Task: estimate the HISS result for a regular Si-Si bond near the SiO₂/strained-Si₀.₅Ge₀.₅(001) interface (lattice-matched in plane to Si) (1.4 Å into the Si0.5Ge0.5 from interface 1, at a site bonded to 1 Ge + 1 O + 2 Si) (remark: one site in one model; one charge is only metastable; the same calculation in HSE06 missed its lab check).
Answer: transition level above valence band of Si0.5Ge0.5 (+2/0) -0.99 eV and transition level above valence band of Si0.5Ge0.5 (0/-1) 1.13 eV

Q: What does ωB97M-V//ωB97X-D3(BJ) give for gaseous Si(O)HBr (name: bromohydridooxosilicon)?
A: The change in the anion's energy on relaxing from the neutral's geometry is -1.15 eV.

Task: estimate the rev-vdW-DF2 result for the reaction Rh(MeCp)(chd)(g) → Rh(s) + cyclo[C(CH2)CHCHCHCH](g) + C6H6(g) + 3/2 H2(g) (chd: 1,3-cyclohexadiene) (remark: this method missed its lab check, putting depositions too far uphill).
Answer: electronic reaction energy 1.12 eV, reaction free energy with each gas at 1 bar (200 °C) -0.93 eV, reaction free energy with each gas at 1 bar (300 °C) -1.29 eV and reaction free energy with each gas at 1 bar (400 °C) -1.64 eV

Task: estimate the harmonic transition-state theory on r2SCAN+rVV10//rev-vdW-DF2 result for the decomposition of surface-bound CH₃NH₂ to surface-bound CH₂NH₂ and hydrogen adatom on Ru(101̄1) (remark: the same calculation in rev-vdW-DF2 missed its lab check on barriers).
Answer: log10 of the forward rate constant in s⁻¹ (200 °C) 7.4, log10 of the forward rate constant in s⁻¹ (300 °C) 8.2, log10 of the forward rate constant in s⁻¹ (400 °C) 8.8, log10 of the backward rate constant in s⁻¹ (300 °C, per site at unit coverages) 3.3 and log10 of the reaction probability per collision from the gas (300 °C) 0.0

Q: What does r²SCAN give for the F-for-O substitution in amorphous Ga-Zn oxide with 2 Ga to every 1 Zn (at an O site originally bonded to Ga at 1.85 Å, Ga at 1.92 Å, Zn at 2.20 Å, Zn at 2.24 Å, Fermi level at the conduction band minimum, against ½F2 and ½O2) (remark: a learned potential made the glass; not checked against measurements; one site in one model; may include the glass's own relaxation; includes a lasting rearrangement of the glass)?
A: The formation energy (charge -1) is 1.38 eV.

Task: estimate the HSE06 on r2SCAN geometries result for an O atom (bonded to 2 In and 2 Zn; to 2 In and 1 Zn without the defect; 2.46 Å from the defect) at interstitial H (charge -1; as H on metal; nearest metals Zn at 1.8 Å, In at 1.9 Å, Zn at 2.5 Å, In at 3.4 Å and Zn at 3.5 Å) in InGaZnO₄ (amorphous, quench rate = 3 K/ps) (remark: such values missed their lab check; a learned potential made the glass; usually not the lowest form at this charge; includes a lasting rearrangement of the glass).
Answer: quadrupole coupling C_Q of ¹⁷O -2.20 MHz

Task: estimate the RPBE on r2SCAN geometries result for an extra Al atom in amorphous Ni60Nb40 (relaxed from the largest voids, mean over sites) (remark: the same calculation in r2SCAN missed its lab check; a learned potential made the glass; single hops understate the barrier to diffusion).
Answer: barrier of the easiest single hop 1.48 eV

Q: What does PBE0-D3(BJ)//ωB97X-D3(BJ) give for the dimer-to-monomer reaction (TaF₅)2 → TaF₅ + TaF₅ in the vapor phase (remark: not checked against measurements)?
A: The bond dissociation energy at 0 K is 0.98 eV.

Task: estimate the ωB97M-V//ωB97X-D3(BJ) result for the gas-phase dissociative ionization e⁻ + SnMe3(CF3) → SnMe3 + CF3⁺ + 2 e⁻ (remark: not checked against measurements).
Answer: thermochemical threshold energy at 0 K 12.04 eV

Task: estimate the r2SCAN+rVV10 result for bis(ethylbenzene)molybdenum adsorbed on a full inhibitor layer of (dimethylamino)trimethylsilane (bound by SiMe3(NMe2) → SiC5H14N* + ½ H2; 2.0 per nm²) on clean W(110) (1.48 nm² cell).
Answer: shortest distance from the molecule's H to an inhibitor's H 2.18 Å, height of the precursor's Mo above the undisturbed layer's top heavy atom 2.3 Å and net Bader charge of the adsorbed molecule 0.01 e

Task: estimate the LC-ωPBE-D3(BJ)/SMD//B3LYP-D4 with no outer waters and a literature proton hydration energy result for the formation of [BOF(OH)₂]²⁻(aq) and H⁺(aq) from [BF(OH)₃]⁻(aq) (remark: the same calculation in ωB97M-V/SMD missed its lab check; the method's mean absolute error on like measurements is 4.1 log units).
Answer: pKa at 25 °C 31.7

Task: estimate the scalar-relativistic PBE0 result for the isolated neutral Zn–La diatomic system (lowest electronic state found, relative to the separate atoms) (remark: not checked against measurements).
Answer: interaction energy (1.3 Å apart) 49.50 eV, interaction energy (1.4 Å apart) 33.68 eV, interaction energy (1.5 Å apart) 23.04 eV, interaction energy (1.6 Å apart) 15.87 eV, interaction energy (1.8 Å apart) 7.668 eV and interaction energy (2 Å apart) 3.517 eV